Computed values

r2SCAN+U predicts that MnSO₄ (space group C2/c) has a zz component of the Mn electric-field-gradient tensor in its principal axis system of 12.8 ×10²¹ V/m², a η of the EFG at Mn of 0.03, a magnitude of the Mn quadrupole coupling constant of 102 MHz, a Mn NQR frequency ν_NQR (highest line) of 30.7 MHz, a zz component of the S electric-field-gradient tensor in its principal axis system of -0.92 ×10²¹ V/m² and a η of the EFG at S of 0.86. r2SCAN+rVV10 predicts that C₁₅H₁₇NO₄ (space group P1̄) has a zz component of the N electric-field-gradient tensor in its principal axis system of 2.15 ×10²¹ V/m², a η of the EFG at N of 0.46, a magnitude of the N quadrupole coupling constant of 1.06 MHz and a N NQR frequency ν_NQR (highest line) of 0.921 MHz. r²SCAN gives K₄U₅O₁₅(TeO₃)₂ (space group P1̄) a zz component of the Te electric-field-gradient tensor in its principal axis system of -47.9 ×10²¹ V/m² and a η of the EFG at Te of 0.27. r2SCAN+rVV10 predicts that Fr₂In₂As₂O (space group C2/m) has a zz component of the As electric-field-gradient tensor in its principal axis system of 6.13 ×10²¹ V/m², a η of the EFG at As of 0.94, a magnitude of the As quadrupole coupling constant of 46.1 MHz, an As NQR frequency ν_NQR (highest line) of 26.2 MHz, a zz component of the O electric-field-gradient tensor in its principal axis system of 11.1 ×10²¹ V/m² and a η of the EFG at O of 0.11. r2SCAN+U gives RaGdCuO₂(BO₃) (space group P4bm) a zz component of the Cu electric-field-gradient tensor in its principal axis system of -7.93 ×10²¹ V/m², a η of the EFG at Cu of 0.19, a magnitude of the Cu quadrupole coupling constant of 42.2 MHz, a Cu NQR frequency ν_NQR (highest line) of 21.2 MHz, a zz component of the B electric-field-gradient tensor in its principal axis system of 2.79 ×10²¹ V/m² and a η of the EFG at B of 0.02. r²SCAN gives MnRu₅Si₄ (space group P4/mmm) a zz component of the Mn electric-field-gradient tensor in its principal axis system of 1.72 ×10²¹ V/m², a η of the EFG at Mn of 0.10, a magnitude of the Mn quadrupole coupling constant of 13.8 MHz and a Mn NQR frequency ν_NQR (highest line) of 4.12 MHz. r²SCAN predicts that Ba3Ca2Ge2N6 (space group C2/c) has a zz component of the Ca electric-field-gradient tensor in its principal axis system of 4.83 ×10²¹ V/m², a η of the EFG at Ca of 0.42, a magnitude of the Ca quadrupole coupling constant of 4.77 MHz, a Ca NQR frequency ν_NQR (highest line) of 1.00 MHz, a zz component of the Ge electric-field-gradient tensor in its principal axis system of 7.69 ×10²¹ V/m² and a η of the EFG at Ge of 0.60. r²SCAN predicts that K2NiF4-type Ca₂GeO₄ has a zz component of the Ca electric-field-gradient tensor in its principal axis system of -2.61 ×10²¹ V/m², a η of the EFG at Ca of 0.00, a magnitude of the Ca quadrupole coupling constant of 2.58 MHz, a Ca NQR frequency ν_NQR (highest line) of 0.553 MHz, a zz component of the Ge electric-field-gradient tensor in its principal axis system of -5.16 ×10²¹ V/m² and a η of the EFG at Ge of 0.00. r²SCAN predicts that Y₆Mg₅In (space group Cmmm) has a zz component of the In electric-field-gradient tensor in its principal axis system of -1.12 ×10²¹ V/m², a η of the EFG at In of 0.33, a magnitude of the In quadrupole coupling constant of 20.8 MHz and an In NQR frequency ν_NQR (highest line) of 3.44 MHz. r²SCAN gives Sr₂Pd₄SnSb₃ (space group P4̄m2) a zz component of the Sr electric-field-gradient tensor in its principal axis system of 1.43 ×10²¹ V/m², a η of the EFG at Sr of 0.69, a magnitude of the Sr quadrupole coupling constant of 10.5 MHz, a Sr NQR frequency ν_NQR (highest line) of 1.68 MHz, a zz component of the Sn electric-field-gradient tensor in its principal axis system of -16.9 ×10²¹ V/m² and a η of the EFG at Sn of 0.00. r²SCAN gives MgIn₄Sn₃ (space group Immm) a zz component of the Mg electric-field-gradient tensor in its principal axis system of 0.35 ×10²¹ V/m², a η of the EFG at Mg of 0.20, a magnitude of the Mg quadrupole coupling constant of 1.67 MHz and a Mg NQR frequency ν_NQR (highest line) of 0.499 MHz. r²SCAN predicts that Hf₂C (space group Fd3̄m) has a zz component of the Hf electric-field-gradient tensor in its principal axis system of -4.70 ×10²¹ V/m², a η of the EFG at Hf of 0.00, a magnitude of the Hf quadrupole coupling constant of 383 MHz, a Hf NQR frequency ν_NQR (highest line) of 82.1 MHz, a zz component of the C electric-field-gradient tensor in its principal axis system of -0.58 ×10²¹ V/m² and a η of the EFG at C of 0.00.